{"formula": "TaCsOBr4", "sg": "C2", "xc": "GGA-PBEsol", "incompressibility [GPa]": 11}